Task: estimate the rev-vdW-DF2 result for the decomposition of chemisorbed or physisorbed Si$_3$H$_8$ to surface-bound SiH$_3$SiHSiH$_3$ and H on Co/Si-terminated CoSi$_2$(110) (remark: this method missed its lab check; a lower path, on which other bonds change too, may exist; it probably has a faster way to split; only an estimate, as no saddle converged; a reactant or product has no intact minimum).
Answer: E$_{TS}$ relative to the gas-phase reactant -0.28 eV

Q: What does r2SCAN+rVV10//rev-vdW-DF2 give for the reaction Si2H6* → SiH3SiH2* + H* on Mo(110) precovered with 10.7 O per nm² (1.12 nm² cell) (remark: the same calculation in rev-vdW-DF2 missed its lab check on clean surfaces' barriers; the layer has a lower arrangement that the search missed; the barrier may be too low, as DFT didn't follow the whole path; any barrier to entering the layer is left out)?
A: The E$_{TS}$ relative to the gas-phase reactant is -0.71 eV.

Task: estimate the RPBE//rev-vdW-DF2 result for the reaction SiCl4* → SiCl3* + Cl* on Si-terminated PtSi(011) (axes b < a < c).
Answer: E$_{TS}$ relative to the gas-phase reactant 1.03 eV

Task: estimate the rev-vdW-DF2 result for the reaction N2H4* → NH2NH* + H* on Ir(111) precovered with 1.9 (MeCp) per nm² (1.61 nm² cell) (remark: this method missed its lab check on clean surfaces' barriers; any barrier to entering the layer is left out).
Answer: E$_{TS}$ relative to the gas-phase reactant -0.51 eV

Q: What does rev-vdW-DF2 give for the Cl dissociation step SiCl$_3$OC(CH$_3$)(CHC(CH$_3$)(O))(ad) → SiCl$_2$OC(CH$_3$)(CHC(CH$_3$)(O))(ad) + Cl(ad) on the Si-terminated RhSi(011) slab (MnP-type bulk cell with b < a < c) (remark: this method missed its lab check)?
A: The E$_{TS}$ relative to the gas-phase reactant is -1.28 eV.

Q: What does r2SCAN+rVV10//rev-vdW-DF2 give for the reaction Cu(hfac)2* → Cu(CF3C(O)CC(CF3)O)(hfac)* + H* on Al-terminated θ-CuAl2(001) precovered with 3.8 CH3 per nm² (1.83 nm² cell, hfac: hexafluoroacetylacetonate) (remark: the same calculation in rev-vdW-DF2 missed its lab check on clean surfaces' barriers; the surface itself rearranges; the search may have missed a lower arrangement of the layer)?
A: The E$_{TS}$ relative to the gas-phase reactant is -3.64 eV.

Q: What does RPBE//rev-vdW-DF2 give for the decomposition of chemisorbed or physisorbed Ir(CH$_2$CHCH$_2$)$_3$ to surface-bound Ir(CH$_2$CHCH$_2$)$_2$(CH$_2$CHCH) and H on Al/Ir-terminated IrAl(110) (remark: the barrier may be too low, as DFT didn't follow the whole path)?
A: The E$_{TS}$ relative to the gas-phase reactant is 0.79 eV.

Q: What does optB88-vdW//rev-vdW-DF2 give for the reaction RuCp2* → Ru(cyclo[CCHCHCHCH])(Cp)* + H* on Al-terminated RuAl(100) precovered with 22.3 Ru per nm² (1.61 nm² cell) (remark: the same calculation in rev-vdW-DF2 missed its lab check on clean surfaces' barriers; the barrier may be far too high, as the path may not begin at the reactant's lowest pose; the program warned about an electronic state; the search may have missed a lower arrangement of the layer)?
A: The E$_{TS}$ relative to the gas-phase reactant is -4.25 eV.

Q: What does r2SCAN+rVV10//rev-vdW-DF2 give for H loss from Si$_2$H$_6$* to give SiH$_3$SiH$_2$* and H* on the Si-terminated (112) facet of tetragonal-phase MoSi$_2$ already carrying 12.1 O adatoms per nm² (slab area 1.24 × 10⁻¹⁴ cm² per cell) (remark: the same calculation in rev-vdW-DF2 missed its lab check on clean surfaces' barriers; the layer has a lower arrangement that the search missed; the surface itself rearranges; may include a further rebuilding of the surface)?
A: The E$_{TS}$ relative to the gas-phase reactant is 0.48 eV.

Task: estimate the optB88-vdW//rev-vdW-DF2 result for the elementary step SiH$_2$Cl$_2$* + * → SiH$_2$Cl* + Cl* on Rh(111) (remark: the same calculation in rev-vdW-DF2 missed its lab check; it probably has a faster way to split; only an estimate, as no saddle converged; a reactant or product has no intact minimum).
Answer: E$_{TS}$ relative to the gas-phase reactant -0.50 eV

Task: estimate the optB88-vdW//rev-vdW-DF2 result for the dissociation of adsorbed NH$_3$ into adsorbed NH$_2$ and H on CH$_2$CHCHCH$_2$-precovered Ru(0001) (2.0 CH$_2$CHCHCH$_2$ per nm²) (slab area 1.02 × 10⁻¹⁴ cm² per cell) (remark: the same calculation in rev-vdW-DF2 missed its lab check on clean surfaces' barriers; any barrier to entering the layer is left out).
Answer: E$_{TS}$ relative to the gas-phase reactant 0.33 eV

Q: What does RPBE//rev-vdW-DF2 give for the dissociation of adsorbed HI into H and I adatoms on Si-terminated IrSi(011) (lattice constants b < a < c) (remark: the saddle is mainly another motion than the bond's breaking)?
A: The E$_{TS}$ relative to the gas-phase reactant is 0.19 eV.

Q: What does rev-vdW-DF2 give for H loss from SiH$_3$Cl* to form SiH$_2$Cl* and H* on the Si-terminated (111) facet of C54-type TiSi$_2$ already bearing 17.6 Ti adatoms per nm² (slab area 1.36 × 10⁻¹⁴ cm² per cell) (remark: this method missed its lab check on clean surfaces' barriers; the program warned about an electronic state; the path may rise further; only an estimate, as no saddle converged; a reactant or product has no intact minimum; further bonds break past the saddle)?
A: The E$_{TS}$ relative to the gas-phase reactant is -0.53 eV.

Q: What does RPBE//rev-vdW-DF2 give for the reaction Ta((CH3)3CN)(N(CH3)2)3* → Ta(CH3C(CH2)(CH3)N)(N(CH3)2)3* + H* on Si-terminated TaSi2(10-12)?
A: The E$_{TS}$ relative to the gas-phase reactant is 2.55 eV.

Q: What does rev-vdW-DF2 give for Al(Me-amd)(CH$_3$)$_2$* → Al(CH$_3$)$_2$* + Me-amd* on Al/Co-terminated CoAl(110) (Me-amd: N,N'-dimethylacetamidinate) (remark: this method missed its lab check; the barrier may be far too high, as the path may not begin at the reactant's lowest pose)?
A: The E$_{TS}$ relative to the gas-phase reactant is -1.51 eV.

Q: What does RPBE//rev-vdW-DF2 give for the reaction Ni(acac)2* → Ni(CH3C(O)CC(CH3)O)(acac)* + H* on Al/Ni-terminated NiAl(110) precovered with 1.8 acac per nm² (1.64 nm² cell, acac: acetylacetonate)?
A: The E$_{TS}$ relative to the gas-phase reactant is 2.84 eV.